At the PET-OMAD-S (machine-learned potential) level, a neutral Sc vacancy (11-fold site) in Sc8Te (P-62m) (27-atom cell, Sc-rich) shows a formation enthalpy of 1.61 eV. At the PET-OMat-S (machine-learned potential) level, a neutral V vacancy in V2Mo7 (P-3m1) (36-atom cell, Mo-rich) shows a formation enthalpy of 3.18 eV. At the optPBE-vdW level, a neutral native S interstitial in TaW3S2Se6 (P-6m2) (relative to the pure elements, supercell of 48 atoms) (remark: doubtful: it includes the strain energy of another functional's geometry) shows a formation enthalpy of 2.10 eV. At the SevenNet-0 (machine-learned potential) level, a neutral O interstitial in RbAgSiF6 (P312) (27-atom cell, from the pure elements) shows a formation enthalpy of 1.37 eV. At the HSE06 level, a neutral Ta-on-Ti antisite in Ta2TiC3 (Pmmm) (relative to the pure elements, supercell of 48 atoms) (remark: doubtful: it includes the strain energy of another functional's geometry) shows a formation enthalpy of 0.74 eV. According to PBEsol, a neutral P interstitial in Y8As3PS3 (R-3m) (30-atom cell, from the pure elements) has a formation enthalpy of -3.64 eV. At the optB88-vdW level, the neutral S vacancy in LaYS2 (R-3m) (relative to the pure elements, supercell of 28 atoms) (remark: doubtful: it includes the strain energy of another functional's geometry) shows a formation enthalpy of 5.01 eV. At the MACE-MPA-0 (machine-learned potential) level, the neutral Fe vacancy in RbFeSe2 (C2/c) (relative to the pure elements, supercell of 32 atoms) shows a formation enthalpy of 1.33 eV. At the r2SCAN level, a neutral S-on-Pb antisite (next to 4 S and 2 Se) in ordered PbS0.75Se0.25 (Cmmm) (relative to the pure elements, supercell of 32 atoms) shows a formation enthalpy of 2.81 eV. At the r2SCAN level, the neutral Mg vacancy (site 3 of 3) in SrCa2Mg9 (R-3m) (relative to the pure elements, supercell of 48 atoms) shows a formation enthalpy of 0.98 eV. At the HSE06 level, the neutral Pt vacancy (next to 2 Ni and 10 Pt) in Pt7Ni5 (P2/m) (24-atom supercell, Pt-rich conditions) (remark: doubtful: it includes the strain energy of another functional's geometry) shows a formation enthalpy of 1.21 eV. At the rVV10 level, the neutral Ta vacancy in Hf2TaSe4Te2 (P3m1) (relative to the pure elements, supercell of 36 atoms) shows a formation enthalpy of 1.30 eV. According to PET-MAD-S 1.6 (machine-learned potential), the neutral Ga vacancy (site 2 of 3) in Ga3BN2P2 (P3m1) (relative to the pure elements, supercell of 32 atoms) has a formation enthalpy of 1.10 eV. At the PBEsol level, the neutral Ti vacancy (next to 1 C and 3 N) in Ti8C2N3 (C2/m) (relative to the pure elements, supercell of 26 atoms) shows a formation enthalpy of 4.46 eV. According to vdW-DF3-opt2, the neutral Mo vacancy (site 1 of 6) in TiNbMo14 (Cmmm) (relative to the pure elements, supercell of 32 atoms) (remark: doubtful: it includes the strain energy of another functional's geometry) has a formation enthalpy of 3.76 eV. At the HSE06 level, the neutral Pd vacancy (5-fold site) in Y2Pd3CuGa4 (P-4m2) (relative to the pure elements, supercell of 30 atoms) (remark: doubtful: it includes the strain energy of another functional's geometry) shows a formation enthalpy of 1.87 eV. According to optB88-vdW, a neutral Ga vacancy (site 2 of 5) in Ga5Al3As6Sb2 (Pm) (32-atom cell, from the pure elements) (remark: doubtful: it includes the strain energy of another functional's geometry) has a formation enthalpy of 2.16 eV. At the PBEsol level, the neutral Pt vacancy (4-fold site) in CaPt2AlSi (P4/nmm) (relative to the pure elements, supercell of 30 atoms) shows a formation enthalpy of 1.94 eV. At the HSE06 level, the neutral In vacancy in In2STe2 (Cm) (relative to the pure elements, supercell of 35 atoms) (remark: doubtful: the cell, or its vacuum, may be too small for this result) shows a formation enthalpy of 3.27 eV. At the r2SCAN level, a neutral Ca vacancy (site 1 of 3) in SrCa5Ag6 (P2/m) (24-atom cell, from the pure elements) shows a formation enthalpy of 0.61 eV. According to r2SCAN, a neutral S vacancy (site 3 of 5) in MgZn5S5Se (Pm) (24-atom cell, from the pure elements) has a formation enthalpy of 4.25 eV. At the LDA level, the neutral S vacancy (site 4 of 4) in SnGeSSe (Pm) (relative to the pure elements, supercell of 32 atoms) (remark: doubtful) shows a formation enthalpy of 1.94 eV. At the r2SCAN level, a neutral Al-on-In antisite in InGa2AlAs4 (Pmm2) (relative to the pure elements, supercell of 32 atoms) shows a formation enthalpy of -0.54 eV. At the r2SCAN level, the neutral Ge vacancy (site 8 of 8) in Sn3Ge8Si (Cm) (relative to the pure elements, supercell of 36 atoms) shows a formation enthalpy of 1.59 eV. According to rMS-RPBEl, the neutral La vacancy (14-fold site) in Mg3La4 (Cmmm) (28-atom supercell, Mg-rich conditions) (remark: doubtful: it includes the strain energy of another functional's geometry) has a formation enthalpy of 1.09 eV. At the r2SCAN level, the neutral In vacancy in ScIr2In (P4/mmm) (relative to the pure elements, supercell of 32 atoms) shows a formation enthalpy of 3.43 eV. According to r2SCAN, a neutral Ge-on-C antisite (site 1 of 2) in 4H-germanium carbide (P63mc) (32-atom supercell, C-rich conditions) has a formation enthalpy of 2.71 eV. At the PET-OMAD-S (machine-learned potential) level, a neutral Nb-on-Rh antisite in NbRhSi (Pnma) (relative to the pure elements, supercell of 24 atoms) shows a formation enthalpy of 1.80 eV. According to SevenNet-0 (machine-learned potential), a neutral Cu interstitial in In2Ga3As4Sb (Cm) (30-atom cell, from the pure elements) has a formation enthalpy of 1.03 eV. At the LAK level, a neutral Hf-on-Sn antisite (site 1 of 2) in HfZrSn2S8 (I-4m2) (24-atom cell, from the pure elements) (remark: doubtful: it includes the strain energy of another functional's geometry) shows a formation enthalpy of -3.01 eV. At the PBEsol level, a neutral H interstitial in Cd4HgZnTe6 (Cm) (36-atom cell, from the pure elements) (remark: doubtful) shows a formation enthalpy of 1.34 eV. At the r2SCAN+D3(BJ) level, the neutral Ag vacancy (next to 6 Ag, 1 Al and 7 Mg) in Mg3Ag4Al (R-3m) (relative to the pure elements, supercell of 32 atoms) (remark: doubtful: it includes the strain energy of another functional's geometry) shows a formation enthalpy of 0.87 eV.